DFT results

PbSiCS, sheet; HSE06 (remark: doubtful); CBM depth below vacuum: 3.59 eV
ZrNBr, sheet; MS2; CBM depth below vacuum: 4.53 eV
GaS, sheet, on the lattice of GaSe; PBE+D3(BJ); CBM depth below vacuum: 4.54 eV
WCrO₆, sheet; r²SCAN+rVV10 (remark: doubtful); CBM depth below vacuum: 7.18 eV